| compound | symmetry | case | theory | remark | result |
|---|---|---|---|---|---|
| monoclinic ZrO2 | P21/c, No. 14 | Ge_Zr–Ga_Zr complex, charge 0, spin 1/2, about C1 symmetry, nucleus: Zr with 7 O at 2.07 to 2.24 Å, 3.89 Å from the atom with the most spin | hybrid DFT (HSE06) | a lower, rearranged state exists; the isotropic part lacks core polarization | axial hyperfine parameter b of ⁹¹Zr (defined by A∥ = a + 2b) -1.18 MHz |
| bare (110)-oriented molybdenum surface | - | C atom (bonded to 3 H and N; C-N 1.47 Å; one of 7 alike) of intact adsorbed Mo(NMe2)4, adsorbed at an areal density of 0.89/nm² | RPBE ΔSCF on r2SCAN+rVV10 geometries | not checked against measurements; partly dissociated, with a bond stretched by over 18% | core-level C 1s binding-energy shift (relative to C bonded to 3 H and N in gaseous Mo(NMe2)4, after adding the adsorbate-free surface's work function) -0.75 eV |
| diamond-cubic Ge | Fd-3m, No. 227 | C_Ge–Bi_Ge complex, at the measured lattice, charge +1, C3v symmetry, local vibrational mode: the highest of 2, 2-fold degenerate | hybrid DFT (HSE06) | - | harmonic mode frequency ω (64-site supercell, Brillouin zone sampled at one point) 562 cm⁻¹ |
| amorphous InGaZnO4 | - | In atom (neighbours O at 2.08, 2.11, 2.12, 2.18 and 2.21 Å; nearest metal Ga at 3.05 Å; 4.46 Å from the defect) at an O vacancy holding one H (charge 0; as H on metal; the missing O was bonded to 1 In, 1 Ga and 1 Zn; nearest metals Ga at 1.9 Å, Zn at 1.9 Å, In at 2.5 Å, Ga at 2.6 Å and In at 2.9 Å) | HSE06 on r2SCAN geometries | a learned potential made the glass; it may ionize in a larger cell; this form is never the stable one in HSE06 | s contribution to the local spin moment in the PAW sphere 0.003 electrons; p-orbital spin population in the atom's PAW sphere 0.002 electrons; d component of the site-projected spin magnetisation (PAW sphere) 0.001 electrons |